{"compound": "ZrSSe", "space_group": "Cm, #8", "system": "on the lattice of MoSSe", "method": "HSE06+D3(BJ)", "calculated energy band gap [eV]": 0.00, "experiment": "ZrSSe (P-3m1): band gap = 1.46 eV (single crystal, n-type, approximate)"}
{"compound": "Ru₈Mo", "space_group": "I4/mmm, #139", "method": "r2SCAN", "calculated energy band gap [eV]": 0.00}
{"compound": "CdPb₃Se₂Te₂", "space_group": "R3̄m, #166", "system": "+0.75% biaxial strain in the (11-20) plane", "method": "LDA", "calculated energy band gap [eV]": 0.56}
{"compound": "NiPt₂Rh₃", "space_group": "C2/m, #12", "method": "OFR2", "calculated energy band gap [eV]": 0.00}
{"compound": "Al₂Ir₃Mn", "space_group": "P3̄m1, #164", "system": "spins up-up-down-down", "method": "PBEsol", "calculated energy band gap [eV]": 0.00}
{"compound": "PbS", "space_group": "Pm-3m", "system": "at 6 GPa", "method": "PBEsol+D3", "calculated energy band gap [eV]": 0.00, "experiment": "PbS (phase not stated) at ambient pressure: band gap = 0.41 eV (bulk crystal)"}
{"compound": "BaCrO4", "space_group": "I41/a", "system": "-0.5% uniaxial strain along [100]", "method": "LAK", "calculated energy band gap [eV]": 2.81, "experiment": "unstrained BaCrO4 (Pnma): band gap = 2.63 eV"}
{"compound": "MgZnS2", "space_group": "P3m1", "method": "LDA", "calculated energy band gap [eV]": 2.57}
{"compound": "InCd₄Ba₂Si₃", "space_group": "P4̄m2, #115", "method": "mBEEF", "calculated energy band gap [eV]": 0.00}
{"compound": "MgSrO₂", "space_group": "Cmcm, #63", "method": "r2SCAN+D3(BJ)", "calculated energy band gap [eV]": 4.38}
{"compound": "Ni₂PtWGe₂", "space_group": "P4mm, #99", "method": "PBEsol+DMFT", "calculated energy band gap [eV]": 0.00}
{"compound": "C₁₂H₂₈NiP₂Se₄", "space_group": "P2₁/c, #14", "system": "at 3 GPa", "method": "r2SCAN", "calculated energy band gap [eV]": 1.31}
{"compound": "Ti₆CO₂", "space_group": "P3̄1m, #162", "method": "mBEEF", "calculated energy band gap [eV]": 0.00}
{"compound": "C₂Br₆Zn", "space_group": "P2₁/c, #14", "system": "at 2 GPa", "method": "HSE06+D3", "calculated energy band gap [eV]": 3.40}
{"compound": "CH3N3O2Se", "space_group": "P-1", "system": "at 8 GPa", "method": "DSH", "calculated energy band gap [eV]": 6.46}
{"compound": "Sc₂TlRbSe₄", "space_group": "P6̄m2, #187", "method": "HSE06", "calculated energy band gap [eV]": 1.92}
{"compound": "LaScO2Se", "space_group": "Cmcm", "system": "+3.6% uniaxial strain along [100], other dimensions held", "method": "HSE06", "calculated energy band gap [eV]": 2.97}
{"compound": "Al₂PtCo", "space_group": "R3, #146", "method": "HISS", "calculated energy band gap [eV]": 0.00}
{"compound": "Hg₃CdS₄", "space_group": "P4̄3m, #215", "system": "+1.5% biaxial strain in the (110) plane", "method": "revTPSS", "calculated energy band gap [eV]": 0.00}
{"compound": "zirconia", "space_group": "Pca2₁, #29", "system": "-3% biaxial strain in the (010) plane", "method": "HSE06", "calculated energy band gap [eV]": 5.61, "experiment": "unstrained ZrO2 (phase not stated): band gap = 5.8 eV (indirect)"}
{"compound": "Co₆W₇", "space_group": "R3̄m, #166", "system": "+1.2% biaxial strain in the (10-10) plane", "method": "HSE06", "calculated energy band gap [eV]": 0.00}
{"compound": "Sn₂Ge₅Te₇", "space_group": "R3̄m, #166", "system": "+2% uniaxial strain along [0001], other dimensions held", "method": "SG4", "calculated energy band gap [eV]": 0.00}
{"compound": "Mg₅CaSe₆", "space_group": "C2/m, #12", "method": "WC", "calculated energy band gap [eV]": 2.15}
{"compound": "Zr3Ni4Sb2As2", "space_group": "I-42m", "method": "PBEsol+DMFT", "calculated energy band gap [eV]": 0.46}